Simulation summary

Langmuir–Hinshelwood step RhCl(PF3)2* + H* → Rh(PF3)2* + HCl* on the (111) surface of Rh precovered with 5.1 H per nm², 1.57 nm² surface supercell
functional: harmonic transition-state theory on optB88-vdW//rev-vdW-DF2
remark: the same calculation in rev-vdW-DF2 missed its lab check on clean surfaces' barriers; it may split as it lands; the barrier may be too low, as DFT didn't follow the whole path; DFT didn't follow the whole path; may be too fast, as any rise to the separated fragments isn't counted
log10 of the forward reaction rate per site in s⁻¹ at unit coverages and 200 °C: 0.1
log10 of the forward reaction rate per site in s⁻¹ at unit coverages and 300 °C: 2.7
log10 of the forward reaction rate per site in s⁻¹ at unit coverages and 400 °C: 4.6

reaction Ir(EtCp)(CO)2* → Ir(EtCp)(CO)* + CO* on Ir(111) precovered with 7.4 O per nm², 1.61 nm² surface supercell
functional: harmonic transition-state theory on optB88-vdW//rev-vdW-DF2
remark: the same calculation in rev-vdW-DF2 missed its lab check on clean surfaces' barriers; the saddle has no imaginary mode on a rigid slab; may be too fast, as any rise to the separated fragments isn't counted
log₁₀ of the forward rate constant k_f (s⁻¹) at 200 °C: 7.8
log₁₀ of the forward rate constant k_f (s⁻¹) at 300 °C: 8.7
log₁₀ of the forward rate constant k_f (s⁻¹) at 400 °C: 9.3
common logarithm of the reaction probability per surface collision from the gas phase at 300 °C, layer blocking not included: 0.0

the reaction SiF2I* → SiFI* + F* on Si-terminated Mo5Si3(110)
functional: harmonic transition-state theory on optB88-vdW//rev-vdW-DF2
remark: the same calculation in rev-vdW-DF2 missed its lab check on barriers
log₁₀ of the forward rate constant k_f (s⁻¹) at 200 °C: 6.4
log₁₀ of the forward rate constant k_f (s⁻¹) at 300 °C: 7.5
log₁₀ of the forward rate constant k_f (s⁻¹) at 400 °C: 8.3
common logarithm of the rate constant of the back reaction in s⁻¹ per site, at 300 °C and unit coverages: 7.7

the reaction Al(CH3CH(CH2)CH3)2(dmap)* → Al(CH3CH(CH2)CH3)(dmap)* + CH3CH(CH2)CH3* on Al-terminated NiAl(100), dmap: 1-dimethylamino-2-propoxide
functional: harmonic transition-state theory on r2SCAN+rVV10//rev-vdW-DF2
remark: the same calculation in rev-vdW-DF2 missed its lab check on barriers
log₁₀ of the forward rate constant k_f (s⁻¹) at 200 °C: 7.8
log₁₀ of the forward rate constant k_f (s⁻¹) at 300 °C: 8.6
log₁₀ of the forward rate constant k_f (s⁻¹) at 400 °C: 9.2
common logarithm of the rate constant of the back reaction in s⁻¹ per site, at 300 °C and unit coverages: 1.8
base-10 logarithm of the reactive sticking coefficient at 300 °C: 0.0

CH3OH* to CH3* + OH* conversion on a cymene-precovered Ru(10-15) surface (0.6 cymene per nm²), 1.69 nm² cell, cymene: p-cymene
functional: harmonic transition-state theory on RPBE//rev-vdW-DF2
remark: the search may have missed a lower arrangement of the layer
log₁₀ of the forward rate constant k_f (s⁻¹) at 200 °C: -1.7
log₁₀ of the forward rate constant k_f (s⁻¹) at 300 °C: 1.0
log₁₀ of the forward rate constant k_f (s⁻¹) at 400 °C: 2.9
common logarithm of the rate constant of the back reaction in s⁻¹ per site, at 300 °C and unit coverages: -10.4
common logarithm of the reaction probability per surface collision from the gas phase at 300 °C, layer blocking not included: -13.2

reaction Ni(CH2CHCH2)(Cp)* → Ni(Cp)* + CH2CHCH2* on Ni/Si-terminated NiSi(010) (axes b < a < c)
functional: harmonic transition-state theory on rev-vdW-DF2
remark: this method missed its lab check on barriers
log₁₀ of the forward rate constant k_f (s⁻¹) at 200 °C: 12.4
log₁₀ of the forward rate constant k_f (s⁻¹) at 300 °C: 12.5
log₁₀ of the forward rate constant k_f (s⁻¹) at 400 °C: 12.5
common logarithm of the rate constant of the back reaction in s⁻¹ per site, at 300 °C and unit coverages: -0.3
base-10 logarithm of the reactive sticking coefficient at 300 °C: 0.0

reaction MoCp2Cl2* → MoCp2Cl* + Cl* on Mo(110) precovered with 11.4 Si per nm², 1.75 nm² surface supercell
functional: harmonic transition-state theory on optB88-vdW//rev-vdW-DF2
remark: the same calculation in rev-vdW-DF2 missed its lab check on clean surfaces' barriers; the surface itself rearranges; may be too fast, as any rise to the separated fragments isn't counted
log₁₀ of the forward rate constant k_f (s⁻¹) at 200 °C: 11.1
log₁₀ of the forward rate constant k_f (s⁻¹) at 300 °C: 11.5
log₁₀ of the forward rate constant k_f (s⁻¹) at 400 °C: 11.7

the reaction HfCpN* + H* → HfN* + CpH* on Hf/N-terminated HfN(100)
functional: harmonic transition-state theory on optB88-vdW//rev-vdW-DF2
remark: the same calculation in rev-vdW-DF2 missed its lab check on barriers; the saddle is only one stage's, and another may be higher; DFT didn't follow the whole path
log10 of the forward reaction rate per site in s⁻¹ at unit coverages and 200 °C: -10.4
log10 of the forward reaction rate per site in s⁻¹ at unit coverages and 300 °C: -6.4
log10 of the forward reaction rate per site in s⁻¹ at unit coverages and 400 °C: -3.6
common logarithm of the rate constant of the back reaction in s⁻¹ per site, at 300 °C and unit coverages: 4.8